Computed values

Q: What does HSE06 on r2SCAN geometries give for a Zn atom (neighbours O at 1.94, 1.96, 2.11 and 2.18 Å; H at 1.78 Å; nearest metal Ga at 3.00 Å; 1.77 Å from the defect) at an O vacancy holding one H (charge +1; as H on metal; the missing O was bonded to 2 In, 1 Ga and 1 Zn; nearest metals Zn at 1.8 Å, In at 2.0 Å, In at 2.1 Å, Ga at 2.8 Å and Ga at 3.5 Å) in amorphous multicomponent oxide with In, Ga and Zn cations in a mole ratio of 3:1:2 (remark: such values missed their lab check; a learned potential made the glass)?
A: The ⁶⁷Zn C_Q is -19.5 MHz and the asymmetry parameter of the nuclear quadrupole interaction is 0.53.

Task: estimate the HSE06 on r2SCAN geometries result for a Zn atom (bonded to 5 O at 1.93 to 2.12 Å) in amorphous In-Ga-Zn oxide (In:Ga:Zn = 3:2:1) (defect-free, quenched sample 2) (remark: such values missed their lab check; a learned potential made the glass).
Answer: ⁶⁷Zn C_Q 24.8 MHz

Q: What does HSE06 on r2SCAN geometries give for a Zn atom (bonded to 4 O; 2.60 Å from the defect) at interstitial H (charge +1; as a hydroxyl; nearest metals In at 2.6 Å, Zn at 2.6 Å, In at 2.7 Å, In at 2.9 Å and In at 3.0 Å) in amorphous In-Zn oxide (In:Zn = 1:1) (remark: such values missed their lab check; a learned potential made the glass; includes a lasting rearrangement of the glass)?
A: The ⁶⁷Zn C_Q is -24.1 MHz.

Task: estimate the HSE06 on r2SCAN geometries result for a Zn atom (bonded to 4 O; to 5 O without the defect; 2.23 Å from the defect) at an O vacancy (charge +2; the missing O was bonded to 4 In and 1 Zn; nearest metals Zn at 2.2 Å, In at 2.5 Å, In at 2.6 Å, In at 2.7 Å and In at 2.8 Å) in a-In-Zn-O (cation ratio In:Zn = 5:1) (remark: such values missed their lab check; a learned potential made the glass).
Answer: ⁶⁷Zn C_Q 19.2 MHz

Task: estimate the DFT (r2SCAN) result for a Zn atom (bonded to 4 O; 2.93 Å from the defect) at an O vacancy holding one H (charge -1; as H on metal; the missing O was bonded to 1 In, 2 Ga and 1 Zn; nearest metals Ga at 1.8 Å, In at 2.5 Å, Ga at 2.5 Å, Zn at 2.7 Å and Zn at 2.9 Å) in low-density amorphous InGaZnO4 (5.53 g/cm³) (remark: such values missed their lab check; a learned potential made the glass; it may ionize in a larger cell; metals trap two of the electrons, and in HSE06 such forms are almost never as stable as charge +1; includes a lasting rearrangement of the glass).
Answer: ⁶⁷Zn C_Q 29.8 MHz and asymmetry parameter of the nuclear quadrupole interaction 0.67

Task: estimate the LAK on r2SCAN geometries result for a Zn atom (bonded to 4 O at 1.90 to 2.03 Å) in amorphous Ga-Zn oxide (Ga:Zn = 1:2) (defect-free, quenched sample 2) (remark: such values missed their lab check; a learned potential made the glass).
Answer: ⁶⁷Zn C_Q 20.4 MHz

Task: estimate the HSE06 on r2SCAN geometries result for a Zn atom (bonded to 4 O; 2.85 Å from the defect) at interstitial H (charge +1; as a hydroxyl; nearest metals Zn at 2.5 Å, Zn at 2.6 Å, In at 2.8 Å, Zn at 2.8 Å and Zn at 2.9 Å) in amorphous multicomponent oxide with In, Ga and Zn cations in a mole ratio of 1:1:2 (remark: such values missed their lab check; a learned potential made the glass).
Answer: ⁶⁷Zn C_Q 28.3 MHz

Q: What does DFT (r2SCAN) give for a Zn atom (bonded to 4 O at 1.88 to 2.17 Å) in a-Ga-Zn-O (cation ratio Ga:Zn = 1:5) (no defects, quench #1) (remark: such values missed their lab check; a learned potential made the glass)?
A: The ⁶⁷Zn C_Q is 27.2 MHz and the asymmetry parameter of the nuclear quadrupole interaction is 0.81.